Computed values

Q: What does r2SCAN give for LuZn₂In (space group Fm3̄m)?
A: The volume is 19.0 Å³ per atom.

Q: What does PBEsol give for LaYO4 (space group P1)?
A: The reciprocal of the direction-averaged inverse hole effective mass is 1.409 m0, the VRH shear modulus G is 52.14 GPa, the polycrystalline Young's modulus (Hill) is 135.1 GPa, the Γ-point frequency of the computational cell's topmost phonon branch is 849.9 cm^-1, the LaO₂–YO₂ mixing energy (Amm2 endmembers as reference) is 12.44 meV per atom and the ν_VRH is 0.295.

Task: estimate the HSE06 result for NiAg2Sn2 (space group P-6m2) (on the lattice of NiCu2Sn2).
Answer: min. optical phonon freq. at Γ (imag. as negative) 95.59 cm^-1

Task: estimate the PBEsol result for Ga2Se2Te (space group I41md) (+4.5% biaxial strain in the (100) plane) (remark: without LO-TO splitting).
Answer: top zone-centre optical mode 275 cm^-1

Task: estimate the RPA@r2SCAN result for NaSnAs (space group P3m1).
Answer: E_f -0.40 eV atom⁻¹

Q: What does r2SCAN give for SnPb₃Ge₄Si₄ (space group P1)?
A: The volume is 26.6 Å³ per atom.

Q: What does r2SCAN give for HgO₂ (mercury peroxide) (space group Pa3̄) (at 10 GPa)?
A: The density of states within about 0.4 eV of the Fermi energy is 0.165 states/eV per atom.

Q: What does LDA give for Ba2IrPdO6 (space group Fm-3m) (on the lattice of Ba2IrNiO6)?
A: The density of states within about 0.2 eV of the Fermi energy is 1.184 states/eV per atom.

Q: What does LDA give for In2Al2PN3 (space group P3m1)?
A: The density of states within about 0.2 eV of the Fermi energy is 0.064 states/eV per atom.

Task: estimate the PET-MAD-S 1.6 (machine-learned potential) result for YWN₃ (space group Pm).
Answer: E_f -1.17 eV atom⁻¹

Q: What does PBEsol give for Ba₂AgP (space group R3m)?
A: The K0 is 24 GPa.

Q: What does HSE06 give for SrPbF₆ (strontium hexafluoroplumbate) (space group R3̄) (+4.5% shear strain between [1-100] and [11-20])?
A: The theoretical minimum direct band gap is 6.070 eV.

Q: What does r2SCAN give for ordered In₀.₂₅Ga₀.₅Al₀.₂₅As (space group Cm)?
A: The ρ_calc is 4.998 g/cm3, the nearest-neighbor distance averaged over all atoms is 2.471 Å, the unit cell dimension a is 13.54 Å, the lattice parameter b is 4.083 Å, the c-axis lattice parameter is 7.087 Å and the angle between the a and c axes of the conventional cell is 99.98 °.

Task: estimate the HISS result for Pt3Ni2Au (space group P4/mmm).
Answer: theoretical VBM–CBM gap 0.00 eV

Task: estimate the PET-OMAD-S (machine-learned potential) result for AuAgIn4 (space group P4/mmm).
Answer: K0 61 GPa

Task: estimate the PBEsol result for Zr2InN (space group P63/mmc).
Answer: volume 17.0 Å³ per atom